| crystal | space group | system | functional | remark | substitution energy [eV] |
|---|---|---|---|---|---|
| S1 Te7 W4 | Cm, No. 8 | tellurium-site antimony (site 2 of 7), substituted fraction x = 1/14 | r2SCAN | doubtful: it includes the strain energy of another functional's geometry | 1.19 |
| Ni1 Ta3 | Pm-3n, No. 223 | tantalum-site hafnium, substituted fraction x = 1/24 | PBEsol | - | -0.07 |
| LaPt4Zn | F-43m | Cu substituting for Pt, 1 in 16 | HSE06 | - | 0.65 |
| I1 Li1 O3 | P3, No. 143 | lithium-site lead, substituted fraction x = 1/6 | r2SCAN+rVV10 | doubtful: it includes the strain energy of another functional's geometry | 4.87 |
| Nb4 S2 Se2 Ta1 | C2/m, No. 12 | sulfur-site bromine, substituted fraction x = 1/6 | SOGGA | - | 2.13 |
| CaCuBN | P4/nmm | Cd substituting for Ca, 1 in 8 | PBEsol | - | 3.89 |
| Nb2 S8 Ta1 W1 | Pmm2, No. 25 | sulfur-site phosphorus (next to 1 Nb and 2 Ta), substituted fraction x = 1/16 | r2SCAN+rVV10 | - | 2.26 |
| Zr6RhBi2 | P-62m | Pb substituting for Bi, 1 in 6 | HSE06 | - | 0.53 |
| Ag1 Cu2 | Fd-3m, No. 227 | silver-site indium, substituted fraction x = 1/8 | r2SCAN+SOC | doubtful | -0.29 |
| Cu5 In1 | P-62m, No. 189 | indium-site lead, substituted fraction x = 1/6 | PET-OMAD-S (machine-learned potential) | - | 0.85 |
| Ca3PdGa3Ge2 | P31m | Si substituting for Ge, 1 in 6 | MACE-MPA-0 (machine-learned potential) | - | 0.34 |
| Ge3 Y5 | P6_3/mcm, No. 193 | germanium-site gallium, substituted fraction x = 1/12 | MACE-MPA-0 (machine-learned potential) | - | 0.79 |
| Al1 Fe8 Ti3 | P3m1, No. 156 | titanium-site tantalum (next to 1 Al, 12 Fe and 3 Ti), substituted fraction x = 1/9 | HSE06 | doubtful: it includes the strain energy of another functional's geometry | 0.58 |
| RuCo2PtAl4 | C2/m | Zn substituting for Co, 1 in 8 | PBEsol | - | 1.32 |
| Ca3Pt4Ga4 | I-42m | Al substituting for Ga, 1 in 12 | LDA | doubtful: it includes the strain energy of another functional's geometry | -0.36 |
| Ga1 In1 Sb2 | Pmc2_1, No. 26 | indium-site lead, substituted fraction x = 1/8 | r2SCAN | doubtful | 0.99 |
| Be2 Te3 Zn1 | Cc, No. 9 | zinc-site aluminum, substituted fraction x = 1/6 | r2SCAN | - | 1.71 |
| La1 Ni4 Sn2 Y1 | P-6m2, No. 187 | nickel-site copper (next to 1 La, 4 Ni, 3 Sn and 3 Y), substituted fraction x = 1/16 | PBEsol | - | 0.19 |
| Ga2 Hf1 Pd4 Sc1 | P-6m2, No. 187 | hafnium-site zirconium, substituted fraction x = 1/4 | PBEsol | - | -0.06 |
| W2B | I4/mcm | P substituting for B, 1 in 8 | LDA | doubtful: it includes the strain energy of another functional's geometry | 0.65 |
| Au3 Ba1 Ga2 | P6/mmm, No. 191 | gold-site indium, substituted fraction x = 1/18 | PBEsol | - | 0.34 |
| B3 ZnO | - | zinc-site arsenic, substituted fraction x = 1/16 | r2SCAN | - | 3.82 |
| Br1 Cl1 Cu1 O2 Sr2 | I4mm, No. 107 | strontium-site potassium (site 1 of 2), substituted fraction x = 1/10 | r2SCAN+SOC | - | 3.34 |
| HfTi3Ge2Si6 | C2 | As substituting for Ge (10-fold site), 1 in 6 | SevenNet-0 (machine-learned potential) | - | -0.32 |
| Al2 As1 Sb1 | Pm, No. 6 | aluminum-site zinc (site 1 of 6), substituted fraction x = 1/12 | PET-OMAD-S (machine-learned potential) | - | 0.62 |
| Mg3Se2Te | Cc | Sb substituting for Te, 1 in 8 | r2SCAN | - | 2.52 |
| hexagonal perovskite Ba5Nb4O15 | - | barium-site sodium (site 3 of 3), substituted fraction x = 1/5 | MACE-MPA-0 (machine-learned potential) | - | 3.65 |
| P2 Pd7 Sn1 | Fmmm, No. 69 | palladium-site platinum (12-fold site), substituted fraction x = 1/21 | PBEsol | - | 0.24 |
| Ag1 Pd1 Zn2 | P4/mmm, No. 123 | palladium-site iron, substituted fraction x = 1/8 | r2SCAN | doubtful: it includes the strain energy of another functional's geometry | 1.56 |
| tetragonal SrHfO3 | I4/mcm | Y substituting for Hf, 1 in 6 | r2SCAN | doubtful: the cell's symmetry or starting geometry may have kept it from a lower structure | 3.60 |
| Ag2 Cr2 O7 | C2/m, No. 12 | chromium-site niobium, substituted fraction x = 1/6 | HSE06 | doubtful: it includes the strain energy of another functional's geometry | -2.17 |
| TiMnCoSn | F-43m | Fe substituting for Mn, 1 in 8 | PBEsol | - | -0.20 |